Calculated properties

[r²SCAN+rVV10] BaMoO4(112) (I4_1/a)/Si(100) (Fd-3m) junction, lattice match 3: work of separation = 1.04 J/m², shortest distance across the interface = 1.73 Å, interface dipole barrier = -1.83 eV
[r²SCAN+rVV10] Im-3m W(110) on P4/nmm BaHfN2(001): shortest distance across the interface = 3.45 Å, interface dipole barrier = 2.75 eV
[r²SCAN+rVV10] Al(100) (Fm-3m)/Co2Si(101) (Pnma) junction, lattice match 4: work of separation = 3.98 J/m², shortest distance across the interface = 2.23 Å, ΔΦ (Al relative to Co2Si) = -0.639 eV
[r²SCAN+rVV10] WP2(111) (Cmc2_1)/Ta2Se3(10-1) (P2_1/m) junction, lattice match 2: work of separation = 0.815 J/m², shortest distance across the interface = 2.46 Å, ΔΦ (WP2 relative to Ta2Se3) = 0.0450 eV
[r²SCAN+rVV10 with HSE06 band edges] P4/nmm BiOI(001) on Fd-3m Ge(100), fit 2: valence-band offset (BiOI minus Ge) = -2.47 eV, conduction-band offset (BiOI minus Ge) = -1.13 eV
[r²SCAN+rVV10 with HSE06 band edges] CF/MoS2 heterobilayer (remark: this method failed a lab check: barrier for holes): valence-band offset (MoS2 minus CF) = 2.73 eV
[r²SCAN+rVV10 with HSE06 band edges] Pt2Si(100) (I4/mmm) deposited on Sr3P4(110) (Fdd2) (remark: this method failed a lab check: a barrier's change between two metals on one substrate): φBn = 0.515 eV, φBp = 0.985 eV
[r²SCAN+rVV10] MgF2(101) (P4_2/mnm)/NaF(100) (Fm-3m) junction, lattice match 2: work of separation = 0.364 J/m², shortest distance across the interface = 2.03 Å, interface dipole barrier = 1.91 eV
[r²SCAN+rVV10] La(0001) (P6_3/mmc)/Ba3W2O9(11-23) (R-3c) junction (remark: this method failed a lab check: work of separation): work of separation = 1.74 J/m²
[r²SCAN+rVV10] ScAs(100) (Fm-3m)/InP(110) (F-43m) junction, lattice match 2 (remark: this method failed a lab check: work of separation): work of separation = 0.606 J/m²
[r²SCAN+rVV10 with HSE06 band edges] R-3m KDyS2(0001) on I-42d CuGaSe2(101) (remark: 4f levels left out): valence-band offset (KDyS2 minus CuGaSe2) = 1.09 eV, conduction-band offset (KDyS2 minus CuGaSe2) = 2.89 eV
[r²SCAN+rVV10] LaTe(100) (Fm-3m)/Cu(100) (Fm-3m) junction: work of separation = 1.64 J/m², shortest distance across the interface = 2.68 Å, ΔΦ (LaTe relative to Cu) = -1.70 eV
[r²SCAN+rVV10 with HSE06 band edges] CaI2 on Bi2Te2S (remark: this method failed a lab check: barrier for holes): valence-band offset (Bi2Te2S minus CaI2) = 1.45 eV
[r²SCAN+rVV10 with HSE06 band edges] HfNI/CdI2 heterobilayer: conduction-band offset (HfNI minus CdI2) = -0.299 eV
[r²SCAN+rVV10] P4132 Ta3Al2C(110) on F-43m BN(110): shortest distance across the interface = 1.87 Å, interface dipole barrier = -0.888 eV
[r²SCAN+rVV10] Fm-3m Ag(100) on Fm-3m GeTe(100) (remark: this method failed a lab check: work of separation): work of separation = 1.17 J/m²